Simulation summary

At the LDA level, Ta2Si (space group No. 140) ((100) in-plane biaxial strain of -1%) shows a total density of states (TDOS) at EF of 0.528 states/eV per atom, an energy difference ΔE with respect to the unstrained lattice of 3.370 meV atom⁻¹ and a mean in-plane normal stress in the tension-positive convention of -3.676 GPa.
According to PBEsol, NiZnGa2 (space group P-3m1) (at 4 GPa) has a total density of states (TDOS) at EF of 0.475 states/eV per atom and an average electron speed at the Fermi level of 8.297 10⁵ m/s.
At the PBEsol level, a nanosheet of GeGaSbTe4 shows a total density of states (TDOS) at EF of 0.428 states/eV per atom.
According to WC, RhSn (space group P63/mmc) (on the lattice of PtSn) has a total density of states (TDOS) at EF of 0.497 states/eV per atom and an average electron speed at the Fermi level of 6.234 10⁵ m/s.
According to PBE, a nanosheet of MnFeBr4 has a total density of states (TDOS) at EF of 0.900 states/eV per atom, an electron spin polarization in an energy window around EF of -100 % and a highest spin moment of any atom of 4.525 Bohr magnetons.
According to PBEsol, SrRuO3 (space group No. 63) (under 5 GPa) (remark: doubtful: the k-mesh, or the interpolation on it, may be too coarse) has a total density of states (TDOS) at EF of 0.420 states/eV per atom.
At the WC level, AlW3 (space group No. 225) shows a total density of states (TDOS) at EF of 0.846 states/eV per atom and an average electron speed at the Fermi level of 4.673 10⁵ m/s.
At the PBE level, CuSbS2 (space group C2/m) shows a total density of states (TDOS) at EF of 0.127 states/eV per atom.
At the LDA level, PtNiGeSi (space group No. 31) (applied [100]–[010] shear of +1.5%) shows a total density of states (TDOS) at EF of 0.312 states/eV per atom.
At the r²SCAN level, FeBN2 (space group No. 187) shows a total density of states (TDOS) at EF of 0.344 states/eV per atom and an average electron speed at the Fermi level of 3.855 10⁵ m/s.
At the PBEsol level, SrCd2Sb2 (space group No. 164) shows a total density of states (TDOS) at EF of 0.018 states/eV per atom.
At the LAK level, FePdAgIn (space group No. 216) (under 8 GPa) shows a total density of states (TDOS) at EF of 0.430 states/eV per atom, an average electron speed at the Fermi level of 5.781 10⁵ m/s, an electron spin polarization in an energy window around EF of -40.29 % and a highest spin moment of any atom of 3.267 Bohr magnetons.
According to BLYP, face-centered cubic Pt ((111) in-plane biaxial strain of +2.4%) has a total density of states (TDOS) at EF of 2.090 states/eV per atom, an average electron speed at the Fermi level of 3.673 10⁵ m/s, an energy difference ΔE with respect to the unstrained lattice of 9.441 meV atom⁻¹ and a mean in-plane normal stress in the tension-positive convention of 3.789 GPa.
At the rVV10 level, MoReTe4 (space group P-6m2) shows a total density of states (TDOS) at EF of 0.654 states/eV per atom, an electron spin polarization in an energy window around EF of 31.47 % and a highest spin moment of any atom of 0.399 Bohr magnetons.
According to PBEsol+D3(BJ), Al3NSb2 (space group No. 156) (-3.6% equibiaxial strain in (0001), other strain components zero) (remark: doubtful) has a total density of states (TDOS) at EF of 0.397 states/eV per atom.
At the r2SCAN+rVV10 level, ScGe2InTe5 (space group No. 156) shows a total density of states (TDOS) at EF of 0.100 states/eV per atom.